Computed values

We ran HSE06 ΔSCF on r2SCAN geometries on a Mg_{Zr}-Hf_{Zr} pair in monoclinic ZrO2 (P2_1/c, monoclinic) (charge -2, atom: O with 2 Zr at 2.10 to 2.23 Å, 1 Hf at 2.17 Å and 1 Mg at 2.26 Å, 2.2 Å from the defect) (remark: such values missed their lab check) and found that its oxygen 1s core-electron binding energy minus its value at the same site in the defect-free lattice is -0.79 eV and its O 1s core-level binding energy shift relative to the average over O sites in the perfect crystal is -0.54 eV. When a surface O atom (bonded to H and 3 La; donating an H bond to O; 0.8 Å below the adsorbate-free surface's top heavy atom) beside reacted HCOOH (split into CHO2 (on La) and H (on O)) on hydroxylated hexagonal La2O3(0001), with 10.0 OH per nm² (coverage 0.83 per nm²) is calculated with PBEsol ΔSCF on r2SCAN+rVV10 geometries (remark: its lab check passed, but had no case like this; one of several forms of this termination; the surface is metastable, as it has a lower form; the substrate's O line converged slowly; other products may be lower; a little less sure, as it converged slowly), the ΔBE(O 1s) vs. the substrate peak is 1.57 eV.